PBE against the same mixture gives Pa₂Ru₂Sn (space group P4/mbm) (compare: mixture) an energy above the competing phase assemblage with the Perdew-Burke-Ernzerhof functional of -30 meV atom⁻¹.
PBE against the same mixture predicts that Ta₄MoC₅ (space group I4/m) (compare: mixture) has an energy above the competing phase assemblage with the Perdew-Burke-Ernzerhof functional of 56 meV atom⁻¹.